Simulation summary

Si nitride Si-N bond cleavage by F⁻ (Si(NH<sub>2</sub>)F<sub>2</sub>-NHSiH<sub>3</sub> cluster, water as solvent), 3 further explicit waters, etchant at 1 mol/L, associative path by DLPNO-CCSD(T)/CBS//B3LYP-D4 plus ωB97M-V/SMD solvation (remark: this method missed its lab check; the change with temperature is unreliable; ωB97M-V's Si-N barriers are far below those from measured etch rates) → log10 of the Eyring rate per bond in s⁻¹ (80 °C, 1 mol/L of etchant) 1.8
Mo2NiB2 (Immm), r2SCAN structure, axes a < b < c by hybrid DFT (HSE06) → ballistic conductance per area (across the (111) plane) 0.419 ×10¹⁵ S/m²
an isolated pair of neutral Cu and I atoms, lowest electronic state found, relative to the separate atoms by scalar-relativistic PBE0 (remark: not checked against measurements) → interaction energy (0.3 Å apart) 9351.4 eV, interaction energy (0.35 Å apart) 6281.9 eV, interaction energy (0.4 Å apart) 4417.4 eV, interaction energy (0.45 Å apart) 3136.4 eV, interaction energy (0.5 Å apart) 2233.6 eV, interaction energy (0.6 Å apart) 1216.3 eV
aqueous Si–N bond cleavage in SiF<sub>3</sub>-NHSiH<sub>3</sub> (Si3N4 cluster model) by H2O with the assistance of H<sub>3</sub>PO<sub>4</sub>, 3 further explicit waters, etchant at 1 mol/L, associative path by r2SCAN-D4/SMD//B3LYP-D4 (remark: this method missed its lab check; in ωB97M-V/SMD it lies below a neighboring minimum, so is no barrier from that side) → Gibbs energy of the fourth transition state relative to the separated reactants (H transfer, 25 °C) -40.3 kJ/mol
molybdenum cluster (n = 4) on a monolayer MoTe<sub>2</sub> support, unreacted with the surface by rev-vdW-DF2 (remark: the same calculation in r2SCAN+rVV10 missed its lab check) → energy of the heaped or upright form less the flat-lying form -0.54 eV
gas-phase dissociation BCl2(dmae)⁺ → BCl2 + dmae⁺ (rearranged), dmae: 2-dimethylaminoethoxo by ωB97M-V//ωB97X-D3(BJ) (remark: not checked against measurements) → dissociation energy at 0 K 2.06 eV
N-covered NiAl(110) at a coverage of 8.7 N atoms/nm², starting from the clean surface, reaction 1/2 N2(g) → N(surface), 0.92 nm² cell by r2SCAN+rVV10 (remark: this method missed its lab check; a rebuilt layer, which a real surface needn't reach; r2SCAN+rVV10's magnetism here may be an artefact; this coverage is unstable against its neighbours, or a lower structure was missed) → mean reaction energy (from zero up to this coverage) -0.43 eV, mean reaction energy (from 4.3 per nm² up to this coverage) -0.53 eV
V_Si near the interface of 4H-SiC with SiO<sub>2</sub> on both polar c-plane faces, 0.7 Å into the 4H-SiC from interface 1, the Si face, (0001), of 4H-SiC against SiO2, at a site bonded to 3 C + 1 O by hybrid DFT (HSE06) (remark: one site in one model; this method missed its lab check) → isotropic C-13 hyperfine coupling of the atom with the most spin (charge state -2) 72.4 MHz
an extra Mo atom in amorphous TiO2, Fermi level at mid-gap by r2SCAN+rVV10 on r2SCAN geometries (remark: not checked against measurements; a learned potential made the glass) → most stable charge state 6 e
F at an interstitial site in amorphous In-Zn oxide (In:Zn = 1:1 at. ratio), at a site where it rests at charge -1 as a fluoride ion, with F bonded to In at 2.02 Å, Zn at 2.05 Å, Fermi level at the conduction band minimum, against ½F2 by HSE06 (relaxed in HSE06) (remark: a learned potential made the glass; not checked against measurements; one site in one model) → formation energy (charge -1) -2.32 eV
HZO (Pc), Cu substituting for Hf (Cu<sub>Hf</sub>), net spin 2 μB at charge -1 and 1 μB at charge -2 by DD-r2SCAN (remark: the host also self-traps holes; such values missed their lab check) → emission width at 0 K (hole capture at charge -2) 0.51 eV
amorphous SiO<sub>2</sub> surface with an OH density of 4.1 nm⁻², RuO4 adsorbed on a full inhibitor layer of 1,2,4-triazole (bound by triazole + OH* → C2H2N3* + H2O; 3.4 per nm²), less one molecule per cell,, 1.45 nm² cell by transition-state theory on optB88-vdW//r2SCAN+rVV10 (remark: not checked against measurements; one patch of a glass that a learned potential made; the slab has a lower form; with estimated vibrations) → Arrhenius activation energy of molecular desorption (250 °C) 0.46 eV, log10 of the rate constant of molecular desorption in s⁻¹ (150 °C) 9.9, log10 of the rate constant of molecular desorption in s⁻¹ (250 °C) 11.0, log10 of the rate constant of molecular desorption in s⁻¹ (350 °C) 11.7
amorphous 1:1:2 indium-gallium-zinc oxide, In atom (neighbours O at 2.07, 2.16, 2.17, 2.26 and 2.26 Å; nearest metal Ga at 2.91 Å; 3.69 Å from the defect) at an O vacancy holding one H (charge 0; as H on metal; the missing O was bonded to 1 In and 2 Zn; nearest metals Zn at 1.8 Å, Zn at 2.2 Å, Zn at 2.8 Å, In at 3.0 Å and Zn at 3.3 Å) by DFT (r2SCAN) (remark: a learned potential made the glass; it may ionize in a larger cell; this form is never the stable one in HSE06) → net s spin on the atom (in its PAW sphere) 0.033 electrons, net p spin on the atom (in its PAW sphere) 0.025 electrons, net d spin on the atom (in its PAW sphere) 0.009 electrons
gas-phase dissociative ionization e⁻ + Al(iPr)2 → Al(iPr)⁺ + iPr + 2 e⁻ by ωB97M-V//ωB97X-D3(BJ) (remark: not checked against measurements) → thermochemical threshold energy at 0 K 8.48 eV
pristine cobalt (0001) substrate, Mo atom (bonded to 6 C, and to 2 Co of the surface) of intact adsorbed Mo(CO)6, coverage 1.19 per nm² by r2SCAN+rVV10 (remark: at best metastable, as a reacted form is lower) → shortest bond length Mo-C 2.02 Å, longest bond length Mo-C 2.28 Å, shortest bond length Mo-Co (to the surface) 2.62 Å, longest bond length Mo-Co (to the surface) 2.66 Å, height above the adsorbate-free surface's top heavy atom 2.4 Å
first intermediate in the aqueous cleavage of the Si-Cl bond of SiCl2(OH)-Cl by acid hydrolysis with H3O⁺, 3 further explicit waters, etchant at 1 mol/L, associative path; at this point: adduct by ωB97M-V/SMD//B3LYP-D4 → Si-Cl Wiberg bond order (bond to the leaving group) 0.82, intrinsic atomic orbital charge on the central Si 1.42 e, intrinsic atomic orbital charge on the leaving Cl -0.36 e
SrSnO<sub>3</sub> (perovskite), stress-free, space group Pnma, pseudocubic axes a ≤ b ≤ c, single domain at 0 K and fixed strain by DFT (LDA) (remark: not checked against measurements) → permittivity between fields of ±1 MV/cm (along a) 16.7, polarization induced by 1 MV/cm (along a) 1.39 μC/cm², energy density stored at 1 MV/cm (along a) 0.69 J/cm³
m-zirconium dioxide, Li substituting for Zr (Li<sub>Zr</sub>), net spin 0 μB at charge -1 and 1 μB at charge -2 by hybrid DFT (HSE06) (remark: one charge is never the lowest (negative U); from an extrapolated curve; such values missed their lab check) → relaxation energy (charge -1, from the geometry of charge -2) 3.04 eV, relaxation energy (charge -2, from the geometry of charge -1) 3.99 eV
hcp Ru(0001) / Zr-terminated CrB-type ZrSi(010) junction, listed from the bottom up, matched at 15:7 surface cells, strained by up to 2.1%, each crystal's close-packed rows turned from the last one's by 5° by DFT-PBEsol (remark: the same calculation in r2SCAN missed its lab check; an idealized interface) → work of adhesion (between the lower Ru and the upper ZrSi) 3.82 J/m²
clean (0001) surface of ruthenium, reaction Ru(tmm)(CO)3 → Ru(tmm)(CO)2* + CO* (Ru(tmm)(CO)3 = tricarbonyl(trimethylenemethane)ruthenium) at a full inhibitor layer of trichloro(propyl)silane (bound by Si(nPr)Cl3 → SiC3H7Cl* + 2 Cl*; 1.3 per nm²), 1.57 nm² cell, gas at 10 Pa by transition-state theory on rev-vdW-DF2//r2SCAN+rVV10 (remark: not checked against measurements; a higher saddle may lie on the way; the inhibitors move aside, over an unknown barrier; with estimated vibrations) → log10 of the reverse rate constant in s⁻¹ (250 °C) 9.9, log10 of the reaction probability per collision (250 °C) 0.0
the reaction HCN* → CH* + N* on Si-terminated MnP-type RhSi(011) (axes b < a < c) by rev-vdW-DF2 → C-N distance in the transition state (breaking bond) 2.01 Å, magnitude of the transition state's imaginary frequency (rigid slab) 395 cm-1, net Bader charge on the adsorbate in the transition state -2.04 e, zero-point correction to the forward barrier -0.06 eV
H at an interstitial site in amorphous Ga-Zn oxide (Ga:Zn = 2:1 at. ratio), charge +1, as a hydroxyl whose O is bonded to Ga at 1.85 Å, Ga at 2.09 Å, with the next O 1.62 Å from H by DFT (r2SCAN) (remark: a learned potential made the glass; this method's wavenumbers just missed their lab check) → harmonic O-H stretch wavenumber 3237 cm-1, O-H bond length 0.987 Å, Bader charge of H 0.62 e
vacancy-compensated Er-doped Hf<sub>0.5</sub>Zr<sub>0.5</sub>O<sub>2</sub> (monoclinic, P21/c) with 6.25% Er on cation sites and 1.56% vacancies on O sites, clamped to the polar phase's (001) plane at +2% biaxial strain, in its own lowest orientation, one quasi-random Hf15Zr15Er2O63 cell by DFT-PBEsol (remark: not checked against measurements) → mean static permittivity (at fixed strain) 18.9, static permittivity normal to the film (at fixed strain, with its long axis in the film's plane and its twofold axis in the film's plane) 21.2, mean optical permittivity 5.02, lowest principal static permittivity (at fixed strain) 16.3, middle principal static permittivity (at fixed strain) 19.2, highest principal static permittivity (at fixed strain) 21.3
tungsten carbide (P-6m2), freestanding NW (wire axis ∥ [0001], D = 1.06 nm), 24 atoms per repeat, as W12C12 by DFT (r2SCAN) (remark: magnetic here, unlike the bulk, perhaps spuriously; functionals differ widely on its moments) → density of states at the Fermi level 0.626 states/(eV atom)